Computed values

With B3LYP-D4/C-PCM with 12 explicit outer waters, we obtain for the aqueous species Sr(NH₂OH)(H₂O)₇²⁺ (dodecahedral, singlet, ligand bound by 1 amine N, protonated at O on N; ligand, in any protonation state: hydroxylamine) an average Sr–N(amino) bond distance of 2.790 Å, a mean Sr–O(aqua) distance of 2.658 Å, a number of H-bonds donated to outer-shell waters of 14 and a hydrogen-bond number NHB (donor: outer waters, acceptor: solute) of 6.